Q: What does HSE06 give for Mo1 O8 V3 (C2/m, no. 12) (ε<sub>biax</sub> = +0.75% in the (001) plane)?
A: The maximum site-projected spin moment is 1.382 μ_B.

Task: estimate the SevenNet-0 (machine-learned potential) result for Fe5 Ni3 (C222, no. 21) (ε<sub>biax</sub> = +1% in the (001) plane).
Answer: atomic volume 12 Å3/atom